Computed values

| Formula | Space group | System | Method | (-1/+1) charge transition level above the VBM [eV] | (-1/+1) charge transition level below the CBM [eV] |
|---|---|---|---|---|---|
| LaInS<sub>3</sub> | Pnma | point defect H<sub>i</sub> | DD-RSH-CAM | 1.81 | 0.15 |